DFT results

In6AlGaS8 (Amm2) / DFT (PBE) / ΔE_f -0.57 eV/atom
MoNbS2Se2 (No. 156) / PET-OMAD-S (machine-learned potential) (remark: doubtful: it includes the strain energy of another functional's geometry) / ΔE_f -0.91 eV/atom
GaAlSc2Mg2O8 (No. 6) / DFT (PBE) (remark: doubtful: it includes the strain energy of another functional's geometry) / ΔE_f -2.86 eV/atom
Na3CoF6 (P21/c) / PBE+U / ΔE_f -2.73 eV/atom